Ta2TiCr3P3 (Amm2)
functional: rMS-RPBEl
enthalpy of formation: -0.75 eV/atom

Sb2SeTe2, neutral Te(Sb) (next to 2 Se and 4 Te) in a sheet, supercell of 20 atoms
functional: HSE06
remark: doubtful: a missing or small moment may come from starting with too little spin, or none
calculated widest band gap in the vicinity of the Fermi level: 0.493 eV
net spin magnetisation per cell: 0.000 μB
maximum local spin moment: 0.000 μB